Calculated properties

Crystal; Space group; System; Method; Electron work function [eV]; measured
B2 ScIr; Pm-3m; (211) surface; DFT (r2SCAN); 3.49; -
Ti2PdCu2; P4/nmm; (111) surface; DFT (r2SCAN); 4.16; -
HfWSi; Pnma; (210) surface; DFT (r2SCAN); 4.49; -
CrGa4; Im-3m; (111) surface, no spin; DFT (r2SCAN); 4.35; -
CoFe3; P4/mmm, no. 123; (101) face; DFT (r2SCAN); 4.21; -
C3Hf2Ti2; C2/m, no. 12; (201) face; DFT (r2SCAN); 3.43; -
AlFe3Pt4; P4/mmm, no. 123; (112) face; DFT (r2SCAN); 4.81; -
LiMnH3; Pmmn; (101) surface; DFT (r2SCAN); 3.40; -
Zr2RuAl3; P63/mmc; (21-30) surface; DFT (r2SCAN); 3.91; -
AsGaNi5; P4/mmm, no. 123; (001) face, spin polarisation off; DFT (r2SCAN); 5.22; -
In2Pt3; P63/mmc, no. 194; (10-11) face; DFT (r2SCAN); 4.63; -
Cu2Sb-type AlGeMn; -; (111) face; DFT (r2SCAN); 4.45; -
ClFeTb; R-3m, no. 166; (0001) face; DFT (r2SCAN); 4.80; -
SiTi2; I4/mcm, no. 140; (111) face; DFT (r2SCAN); 3.92; -
Fe3MnZr2; P63/mmc, no. 194; (21-30) face; DFT (r2SCAN); 3.72; -
CoFe5; Cmmm, no. 65; (131) face; DFT (r2SCAN); 4.92; -
A15 Nb3Pt; Pm-3n; (321) surface; DFT (r2SCAN); 3.93; -
cubic AuBiCa; -; (100) face; DFT (r2SCAN); 3.62; -
Ti3ON3; I-43m; (100) surface; DFT (r2SCAN); 3.91; -
AlHo4Se2; Cmcm, no. 63; (130) face; r²SCAN+rVV10; 3.35; -
B4V3; Immm, no. 71; (001) face; DFT (r2SCAN); 3.93; -
Co4Ni3; I4/mmm, no. 139; (105) face; DFT (r2SCAN); 4.78; -
PtIn; C2/m; (10-1) surface; DFT (r2SCAN); 4.56; -
alpha-O3Ti2; -; (11-23) face; DFT (r2SCAN); 2.94; O3Ti2 (R-3c): work function 3.9 eV (single crystal, (10-12) face, UHV cleaved)
Nb2O6Sc; P21/c, no. 14; (11-1) face; DFT (r2SCAN); 4.41; -
OsTa2W; Fm-3m, no. 225; (331) face; DFT (r2SCAN); 4.47; -
Fe4GaMn; P-1, no. 2; (010) face; DFT (r2SCAN); 4.08; -
FeAu3; P4/mmm; (110) surface; DFT (r2SCAN); 4.69; -
D03 Fe3Ga; Fm-3m, no. 225; (331) face; DFT (PBEsol); 4.50; -
Al2LiPt; Fm-3m, no. 225; (221) face; DFT (PBEsol); 3.82; -
Ga5MnV; P4/mbm, no. 127; (110) face; DFT (r2SCAN); 4.44; -
tetragonal Ge3Nb5; -; (112) face; DFT (r2SCAN); 3.77; -